First-principles data

CoSb₂Te₄, sheet | PBE | average DOS within approximately ±0.2 eV of the Fermi level 0.433 states/eV per atom | maximum local spin moment 0.880 Bohr magnetons
NbHfN₂ [P4/mmm] | RPBE | average DOS within approximately ±0.2 eV of the Fermi level 0.458 states/eV per atom